Calculated properties

SOGGA run on cubic Rb3CrTe4 (I-43m), -1% (001) biaxial strain finished: density of states within about 0.2 eV of the Fermi level = 0.508 states/eV per atom, spin polarisation near the Fermi level = 99.81 %, largest spin moment on one atom = 1.410 μB, energy relative to the unstrained cell = 0.738 meV/atom, mean in-plane stress, positive in tension = -0.302 GPa
DFT (r2SCAN) run on Mn3Co2Ni7 (Pmmm), at 12 GPa finished: calculated band gap = 0.00 eV